Computed values

harmonic transition-state theory on optB88-vdW//rev-vdW-DF2 predicts that the reaction Rh(CH2CHCHCH2)(Cp)* → Rh(CH2CHCHCH2)* + (Cp)* on Rh(111) precovered with 7.6 CO per nm² (lateral cell area: 1.57 nm²) (remark: the same calculation in rev-vdW-DF2 missed its lab check on clean surfaces' barriers; may be too fast, as any rise to the separated fragments isn't counted) has a log10(s_r) at 300 °C, with s_r the reactive sticking coefficient without blocking by the layer of 0.0.
harmonic transition-state theory on rev-vdW-DF2 predicts that the elementary step CH3OH* → CH2OH* + H* on PF3-covered Mo(110) with 3.6 preadsorbed PF3 per nm² (lateral cell area: 1.12 nm²) (remark: this method missed its lab check on clean surfaces' barriers; any barrier to entering the layer is left out) has a log10(s_r) at 300 °C, with s_r the reactive sticking coefficient without blocking by the layer of -0.3.